Computed values

Calculations on a 2D sheet of Nb4S4SeTe3 with GGA-PBEsol yield an enthalpy of mixing from the two-dimensional end members NbSSe and NbSTe of the same structure type of 2.518 meV per atom.